Within r2SCAN meta-GGA, an O atom (bonded to 2 In and 1 Ga; 3.18 Å from the defect) at interstitial H (charge -1; as a hydroxyl; nearest metals Zn at 2.2 Å, Ga at 2.2 Å, Ga at 2.6 Å, Zn at 2.8 Å and In at 3.1 Å) in InGaZnO4 in the amorphous state (remark: not checked against measurements; a learned potential made the glass; metals trap two of the electrons, and in HSE06 such forms are almost never as stable as charge +1; includes a lasting rearrangement of the glass; without the cell's charged background, about 0.2 eV higher per unit of positive charge; with the core hole its sign may differ) is found to have an initial-state O 1s binding-energy shift (relative to its element's mean in the defect-free film) of 0.41 eV and an initial-state O 1s binding-energy shift (relative to the same atom without the defect) of -0.01 eV.
An inhibitor layer of trimethylamine (bound by NMe3 → C3H8N* + ½ H2) on bare Cu(111) (1.48 nm² cell) was studied in optB88-vdW//r2SCAN+rVV10 (remark: r2SCAN+rVV10 missed its lab check on layers' densities and losses; the full layer is unfavourable at 200 °C and 100 Pa; this layer may not form), where its saturation coverage (until sites run out or further molecules gain over 0.5 eV less than the first) equals 2.7 molecules per nm².
Within harmonic transition-state theory on optB88-vdW//rev-vdW-DF2, the reaction Ti(N(CH3)2)2Cl2* + SiCl3* → Ti(N(CH3)2)2Cl* + SiCl4* on Si-terminated C54-TiSi2(111) (remark: the same calculation in rev-vdW-DF2 missed its lab check on barriers; further bonds break past the saddle) is found to have a log10 of the forward rate constant in s⁻¹ (200 °C, per site at unit coverages) of -2.9, a log10 of the forward rate constant in s⁻¹ (300 °C, per site at unit coverages) of 0.0, a log10 of the forward rate constant in s⁻¹ (400 °C, per site at unit coverages) of 2.1 and a log10 of the backward rate constant in s⁻¹ (300 °C, per site at unit coverages) of 9.6.
the reaction Ir(acac)3(g) + AlCl3(g) + 12 H2(g) → IrAl(s) + 15/2 C2H4(g) + 3 HCl(g) + 6 H2O(g) (acac: acetylacetonate) was studied in r2SCAN+rVV10//rev-vdW-DF2 (remark: this method missed its lab check, putting depositions too far uphill), where its electronic reaction energy equals 1.38 eV, its reaction free energy with each gas at 1 bar (200 °C) equals -0.77 eV, its reaction free energy with each gas at 1 bar (300 °C) equals -1.47 eV and its reaction free energy with each gas at 1 bar (400 °C) equals -2.13 eV.
Ti on Si's site in Si2N2O (Cmc21) (charge -2, spin 1, about C1 symmetry) was studied in HSE06 hybrid DFT (remark: this charge is never the stable one; the ground state is unsure), where its net spin on all the N atoms equals 0.20 electrons, its net spin on all the O atoms equals 0.05 electrons, its net spin on all the Si atoms equals 0.11 electrons and its net spin on all the Ti atoms equals 1.64 electrons.
H atom loss from gaseous CH2FCH2F to form CH2FCHF (parent molecule: 1,2-difluoroethane) was studied in CCSD(T)//ωB97X-D3(BJ) (remark: not checked against measurements), where its bond dissociation energy at 0 K equals 4.23 eV.
Within r2SCAN+rVV10, the reaction N-H* + SiH2(NHtBu)2 → N-SiH2(NHtBu)* + tBuNH2 (first ligand exchange) on (0001) surface of β-Si3N4 covered by 6.0 NH2 and 6.0 NH per nm² (slab model with a 1.50 nm² lateral cell) is found to have a Bader charge of the reacting H atom at the transition state of 0.49 e and a Bader charge of the reacting Si atom at the transition state of 3.03 e.
Within PBEsol on r2SCAN geometries, interstitial Ni in Zr (P63/mmc) (remark: not checked against measurements) is found to have a solution energy (against bulk Ni) of 0.66 eV.
Within r2SCAN+rVV10//rev-vdW-DF2, the decomposition of adsorbed SiI2N(C(CH3)(NCH3))(CH3) to adsorbed Me-amd and SiI2 on Si-terminated IrSi(011) (lattice parameters b < a < c) (Me-amd: N,N'-dimethylacetamidinate) (remark: the same calculation in rev-vdW-DF2 missed its lab check) is found to have an activation barrier from the adsorbed reactant of 0.65 eV.
Within DFT (PBEsol), Y-Si divacancy in YSi (Cmcm) (remark: not checked against measurements) is found to have a binding energy (positive if they attract) (Si vacancy and Y vacancy) of 0.77 eV.
Within r2SCAN on r2SCAN+rVV10 geometries, a Cl atom (bonded to Ti of the surface) of the adsorbed product of the step HfCl4 → HfCl3* + Cl* on pristine (110) facet of rutile-type TiO2 (at a coverage of 0.87/nm²) (remark: the product may have lower forms) is found to have a Bader charge of Cl (ground state) of -0.50 e, a Bader charge of Cl (with the core hole, counting its charge) of 0.11 e and an adsorbate's gain of Bader electrons with the core hole (which overstates the charge transfer) of 0.33.
Within r2SCAN meta-GGA, an O atom (bonded to 3 Zn; 3.16 Å from the defect) at an O vacancy (charge +2; the missing O was bonded to 2 In and 2 Zn; nearest metals In at 2.4 Å, Zn at 2.7 Å, In at 2.8 Å, Zn at 3.2 Å and In at 3.6 Å) in amorphous In-Ga-Zn oxide (In:Ga:Zn = 2:1:2) (remark: not checked against measurements; a learned potential made the glass; includes a lasting rearrangement of the glass; without the cell's charged background, about 0.2 eV higher per unit of positive charge; with the core hole its sign may differ) is found to have an initial-state O 1s binding-energy shift (relative to its element's mean in the defect-free film) of -0.22 eV and an initial-state O 1s binding-energy shift (relative to the same atom without the defect) of -0.33 eV.
A surface Ni atom (bonded to 4 Si, and to Cl of the adsorbate; 0.2 Å above the adsorbate-free surface's top heavy atom) beside intact adsorbed SnCl4 on clean NiSi(010) slab (Miller indices referred to the Pnma cell with b shortest) (at a coverage of 0.89/nm²) was studied in r2SCAN on r2SCAN+rVV10 geometries (remark: the thin slab distorts; the surface is metastable, as it has a lower form; partly dissociated, with a bond stretched by over 18%; at best metastable, as a reacted form is lower), where its Bader charge of Ni (ground state) equals -0.33 e and its Bader charge of Ni (with the core hole, counting its charge) equals 0.04 e.
Within harmonic transition-state theory on rev-vdW-DF2, the reaction Ti(CH3)2* + H* → Ti(CH3)* + CH4* on Al-terminated Al3Ti(110) (remark: this method missed its lab check on barriers; the saddle is only one stage's, and another may be higher; a lower minimum lies just before the saddle; DFT didn't follow the whole path) is found to have a log10 of the forward rate constant in s⁻¹ (200 °C, per site at unit coverages) of 5.5, a log10 of the forward rate constant in s⁻¹ (300 °C, per site at unit coverages) of 6.9 and a log10 of the forward rate constant in s⁻¹ (400 °C, per site at unit coverages) of 8.0.
Within ωB97M-V//ωB97X-D3(BJ), gaseous Rh(SiH3)(CO)3 (name: tricarbonyl(silyl)rhodium) is found to have a ground-state spin multiplicity of 1.
Within r2SCAN+rVV10, the etch step (*O)3Si(CH3) + HF(g) + H2O(g) → (*O)2SiF(CH3) + *OH + H2O(g) (HF breaking the Si-O back bond, with H2O as the proton's relay) on OH-terminated SiO2(101) (α-cristobalite, single silanols, 4.9 OH nm⁻²) (simulation box with 1.63 nm² in-plane area) (remark: not checked against measurements; a better way to the gas may need less) is found to have a desorption energy of the gaseous product of 0.41 eV.